First-principles data

With r²SCAN+U, we obtain for rhombohedral CoSi(BO3)2 (R-3, No. 148) a cell volume per atom of 8 Å3/atom.
Calculations on tetragonal LaEu4O5 (I4/mmm, No. 139) with r²SCAN yield a cell volume per atom of 16 Å3/atom.
With r²SCAN, we obtain for tetragonal Ca2RuPtN (P4/mmm, No. 123) a cell volume per atom of 18 Å3/atom.
With r²SCAN, we obtain for tetragonal Y4ScMg (P4/mmm, No. 123) a cell volume per atom of 30 Å3/atom.